[LAK on r²SCAN geometries] non-crystalline InGaZnO4, O atom (bonded to 1 In, 2 Ga and 1 Zn; 3.39 Å from the defect) at an O vacancy (charge 0; the missing O was bonded to 1 In and 3 Ga; nearest metals Ga at 1.8 Å, Ga at 2.3 Å, Ga at 2.3 Å, In at 2.4 Å and Ga at 3.6 Å) (remark: such values missed their lab check; a learned potential made the glass; it may ionize in a larger cell): ¹⁷O NMR quadrupolar coupling parameter C_Q = 2.30 MHz